Calculated properties

ωB97M-V/SMD//B3LYP-D4 run on HF-mediated Sn–O bond scission in the SnO2 model cluster SnF3-OSn(OH)3 in water, 3 additional explicit H₂O, etchant at 1 mol L⁻¹, path starting with binding of the new group at the metal center (remark: this method missed its lab check; includes the metal's uptake of water; the metal may hold too few waters; forms with a further bridge, which can be much lower, were left out) finished: electronic energy of the pre-reaction complex with respect to the separated reactants = -215.9 kJ mol⁻¹, electronic energy ΔE of transition state 1 (hydrogen transfer and Sn–F bond formation) referenced to the free reactants = -177.5 kJ mol⁻¹, reaction intermediate electronic energy (bond not yet cleaved, incoming non-water group coordinated to the metal, zero at infinitely separated reactants) = -266.9 kJ mol⁻¹, electronic energy of TS2 (Sn-O bond cleavage) relative to the separated reactants = -194.4 kJ mol⁻¹, electronic energy of the product complex relative to the isolated reactants = -232.3 kJ mol⁻¹
ωB97M-V/SMD//B3LYP-D4 run on aqueous cleavage of the Si-O bond of Si(NH2)2(OH)-OSiH3 (a cluster model of silicon oxynitride) by HO2⁻ (keeping its O-O bond), 3 additional explicit water molecules, 1 M etchant, associative mechanism (remark: this method missed its lab check) finished: electronic energy of the pre-reaction complex with respect to the separated reactants = -69.5 kJ mol⁻¹, electronic energy ΔE of transition state 1 (hydrogen transfer and Si–O bond formation) referenced to the free reactants = -26.1 kJ mol⁻¹, electronic energy change from the separated reactants to the first intermediate (adduct) = -63.5 kJ mol⁻¹, electronic energy of the hydrogen-transfer transition state (TS2) referenced to the infinitely separated reactants = -38.1 kJ mol⁻¹, ΔE_elec of INT2 (adduct) vs. separated reactants = -80.9 kJ mol⁻¹, electronic energy of transition state 3, where the silicon–oxygen bond forms, relative to infinitely separated reactants = -40.2 kJ mol⁻¹
ωB97M-V/SMD//B3LYP-D4 run on aqueous H2O2–F⁻ oxidation of the Si–Si bond of SiH(SiH3)F–SiH3 as a molecular model of silicon, 3 more explicit waters, c(etchant) = 1 mol/L, etchant preassembled, oxidation in multiple steps (remark: this method missed its lab check) finished: electronic energy of the pre-reaction complex with respect to the separated reactants = -36.8 kJ mol⁻¹, relative electronic energy of the adduct intermediate (separated reactants set to zero) = -34.4 kJ mol⁻¹, electronic energy of the second transition state relative to the separated reactants (Si-O forms, Si-Si breaks, O-O breaks and 3 H transfers) = 6.6 kJ/mol, electronic energy of the product complex relative to the isolated reactants = -596.9 kJ mol⁻¹
ωB97M-V/SMD//B3LYP-D4 run on the aqueous cleavage of the Si-O bond of Si(CH3)2(OH)-OSiH3 (a cluster model of a low-k organosilicate) by water (helped by NH3), 3 further explicit waters, etchant at 1 mol/L, associative path (remark: this method missed its lab check) finished: electronic energy of the pre-reaction complex with respect to the separated reactants = -35.7 kJ mol⁻¹, electronic energy ΔE of transition state 1 (hydrogen transfer and Si–O bond formation) referenced to the free reactants = 16.2 kJ mol⁻¹, relative electronic energy of the adduct intermediate (separated reactants set to zero) = 4.1 kJ mol⁻¹, electronic energy of TS2 (Si-O bond cleavage) relative to the separated reactants = 8.2 kJ mol⁻¹, electronic energy of the product complex relative to the isolated reactants = -40.0 kJ mol⁻¹